First-principles data

crystal, space group, theory, result
orthorhombic Pt2NiGe, Fmmm, r²SCAN, states at the Fermi level 0.25 per eV per atom
tetragonal La2MgPd3Si4, P-4m2, r²SCAN, mean Bader charge (La) 1.56 e; mean Bader charge (Mg) 1.56 e; mean Bader charge (Pd) -1.14 e; mean Bader charge (Si) -0.31 e
NH4ZnBr3, P1, r2SCAN+rVV10, "electrons per atom (filled shells, N 2p) 4.2; band centre from the valence band top (filled shells, N 2p) -8.06 eV; electrons per atom (filled shells, H 1s) 0.5; band centre from the valence band top (filled shells, H 1s) -8.05 eV; electrons per atom (filled shells, Zn 3d) 10; band centre from the valence band top (filled shells, Zn 3d) -5.52 eV"
monoclinic BiInTe3, P21/m, r2SCAN+rVV10, distance to the next valence band 0.28 eV
NiPt(NH3)4(C2O4)2·4H2O, I222, r2SCAN+U+rVV10, Curie Weiss temperature -1.4 K
rhombohedral La3Rh2, R-3c, r²SCAN, plasma frequency 2.45 eV; rms Fermi velocity 3.60 ×10⁵ m/s; resistivity times mean free path 32.0 ×10⁻¹⁶ Ω m²; lowest plasma frequency 2.29 eV; highest plasma frequency 2.75 eV; resistivity times mean free path along best axis 25.9 ×10⁻¹⁶ Ω m²
tetragonal TmAu4, I4/m, r²SCAN, mean Bader charge (Tm) 1.78 e; mean Bader charge (Au) -0.45 e
Zr3PtP, Cmcm, r²SCAN, states at the Fermi level per eV per atom of its element (Zr 4d) 0.58; states at the Fermi level per eV per atom of its element (Pt 5d) 0.19; states at the Fermi level per eV per atom of its element (P 3p) 0.075
InSb3, Cmcm, r2SCAN+rVV10, field gradient Vzz (In) 2.52 ×10²¹ V/m²; field gradient's asymmetry (In) 0.29; quadrupole coupling size (In) 47.1 MHz; highest NQR line (In) 7.79 MHz
Sc6Ni2Rh, Immm, r²SCAN, volume 19 Å³ per atom
orthorhombic BaCoO2Br, Cmcm, r2SCAN+U, volume 22 Å³ per atom
monoclinic RbSnF5, C2/c, r2SCAN shifted to the HSE06 gap, onset of direct absorption at 1 per μm 7.74 eV; theoretical onset above band gap 0.50 eV; onset of direct absorption at 10 per μm 8.17 eV; direct absorption at 589 nm 0.00 per μm; efficiency of an ideal solar cell 0.5 μm thick by direct absorption 0.0 %
Ca2Co2O5, P2/c, r2SCAN+U, mean electron effective mass 5.20 electron masses
orthorhombic Co2Ga, Pnma, r²SCAN, formation energy -0.1 eV per atom
monoclinic La8PdZn2, C2/m, r²SCAN, nearest neighbours (La–Zn) 3.04 Å; nearest neighbours (La–Pd) 3.07 Å
monoclinic Na3Sb3O6(AsO4)2, P21/c, r²SCAN, mean Bader charge (Na) 0.90 e; mean Bader charge (Sb) 3.15 e; mean Bader charge (As) 2.84 e; mean Bader charge (O) -1.27 e